{"compound": "free-standing Hf0.5Zr0.5O2 slab (parent phase: polar orthorhombic Pca21, orientation: (011), cation layers: 8)", "system": "polar axis c, Hf and Zr in alternate planes, in-plane lattice relaxed, with areas as cut, with 1 × (OH⁻ added on the positive face and H⁺ added on the negative face) per 37 Å² cell", "method": "HSE06 on r²SCAN+rVV10 geometries", "remark": "not checked against measurements; sensitive to the arrangement of H", "vacuum level on the side the polarization points toward minus that on the opposite side [eV]": 1.16}
{"compound": "free-standing HfO2 slab (parent phase: polar orthorhombic Pca21, orientation: (111), cation layers: 5)", "system": "polarization axis c, -1.5% applied biaxial strain, 1 OH⁻ bound to the positively poled surface and as many H⁺ to the negatively poled one per 44 Å² cell", "method": "PBEsol on r²SCAN+rVV10 geometries", "remark": "not checked against measurements; sensitive to the arrangement of H", "vacuum level on the side the polarization points toward minus that on the opposite side [eV]": 0.30}
{"compound": "a free-standing (011) film of 4 cation layers cut from polar orthorhombic (Pca21) ZrO2", "system": "polar axis c, with 1 × (OH⁻ added on the positive face and H⁺ added on the negative face) per 38 Å² cell", "method": "HSE06 on r²SCAN+rVV10 geometries", "remark": "not checked against measurements; sensitive to the arrangement of H", "vacuum level on the side the polarization points toward minus that on the opposite side [eV]": 1.18}